{"formula": "ScFe3Si2", "sg": "P6/mmm", "xc": "r2SCAN", "absorption of a small sphere in water (400 to 700 nm) [μm²/μm³]": 15, "absorption of a small sphere in water (700 to 1350 nm) [μm²/μm³]": 4.3}
{"formula": "SrAu2Zn6", "sg": "P4/mmm", "xc": "r2SCAN", "absorption of a small sphere in water (400 to 700 nm) [μm²/μm³]": 11, "absorption of a small sphere in water (700 to 1350 nm) [μm²/μm³]": 3.6}
{"formula": "Ti3CTe3", "sg": "P21/m", "xc": "r2SCAN", "absorption of a small sphere in water (400 to 700 nm) [μm²/μm³]": 14, "absorption of a small sphere in water (700 to 1350 nm) [μm²/μm³]": 6.1}
{"formula": "ordered ZnIn0.5Ga1.5", "sg": "C2/m", "xc": "r2SCAN", "absorption of a small sphere in water (400 to 700 nm) [μm²/μm³]": 7.0, "absorption of a small sphere in water (700 to 1350 nm) [μm²/μm³]": 2.1}
{"formula": "Mg3In2Sn", "sg": "Cmmm", "xc": "r2SCAN", "absorption of a small sphere in water (400 to 700 nm) [μm²/μm³]": 7.9, "absorption of a small sphere in water (700 to 1350 nm) [μm²/μm³]": 0.90}
{"formula": "NbV5Mo2", "sg": "I4/mmm", "xc": "r2SCAN", "absorption of a small sphere in water (400 to 700 nm) [μm²/μm³]": 11, "absorption of a small sphere in water (700 to 1350 nm) [μm²/μm³]": 4.4}
{"formula": "Ti2Sn", "sg": "P6_3/mmc", "xc": "r2SCAN", "absorption of a small sphere in water (400 to 700 nm) [μm²/μm³]": 15, "absorption of a small sphere in water (700 to 1350 nm) [μm²/μm³]": 5.5}
{"formula": "SrPd2In5", "sg": "Immm", "xc": "r2SCAN", "absorption of a small sphere in water (400 to 700 nm) [μm²/μm³]": 19, "absorption of a small sphere in water (700 to 1350 nm) [μm²/μm³]": 3.5}